Computed values

With r²SCAN, we obtain for intermetallic YHf₂Al₄ (I4/mmm) (+1.6% equibiaxial strain in (001)) a lattice parameter a of 7.101 angstrom, a lattice constant c of 5.687 angstrom, a ρ of 6.413 g/cm³, a mean distance to the closest neighbouring atom of 2.823 angstrom, a shortest Y nearest-neighbour distance of 3.078 angstrom and a maximum first-shell Y–neighbour separation r_max of 3.078 angstrom. With GGA-PBEsol, we obtain for intermetallic FePd₃ (Pmmn) (↑↑↓↓) a mean distance to the closest neighbouring atom of 2.685 angstrom. Calculations on Sc₂C (scandium carbide) (P3̄m1) (under an applied pressure of 16 GPa) with MN15-L yield a reflectivity R(λ = 589 nm) of 35.60 %, a refractive index n (λ = 589 nm) of 2.667, a k at 589 nm of 1.766, a refractive index n (λ = 193 nm) of 1.605 and a k at 193 nm of 1.418. With rMGGAC, we obtain for La2Rh4FeSb3 (P-4m2) an electronic DOS in a window of about ±0.2 eV centered on the Fermi energy of 0.586 states/eV per atom, a spin polarization near the Fermi level of -40.67 % and a largest atomic spin magnetic moment of 3.262 μB. With HSE06+D3(BJ), we obtain for NbSn2Se2S4 (C2/m) an electronic DOS in a window of about ±0.2 eV centered on the Fermi energy of 0.158 states/eV per atom. With PET-MAD-S 1.6 (machine-learned potential), we obtain for AuPd₄Sb (gold palladium antimonide) (R3̄m) (remark: without LO-TO splitting) a top zone-centre optical mode of 219 cm⁻¹. Calculations on intermetallic Ti₅Ga (Cmmm) with GGA-PBEsol yield a minimum optical phonon frequency ω_min at the Γ point (imaginary modes negative) of 153.6 cm⁻¹. Calculations on CrNbCN (P4/mmm) (+0.8% equibiaxial strain in (001)) with GGA-PBEsol yield an out-of-plane strain ε_⊥ for the (001) orientation of -0.267 %. With DFT-LDA, we obtain for L12 Pt3Ag (Pm-3m) (+2.25% uniaxial strain along [111]) an electronic DOS in a window of about ±0.2 eV centered on the Fermi energy of 0.957 states/eV per atom and an average Fermi velocity of 4.063 10⁵ m/s. Calculations on MoWSi₄ (molybdenum tungsten silicide) (P4/nmm) with r²SCAN yield an E_form of -0.39 eV per atom. With r²SCAN, we obtain for Ag₂HgGeS₂Te₂ (Aem2) a volume per atom of 27.6 A^3/atom. Calculations on Na₂PdSe₂ (sodium palladium selenide) (Cmc2₁) with PBEsol+DMFT yield a theoretical E_g of 1.19 eV.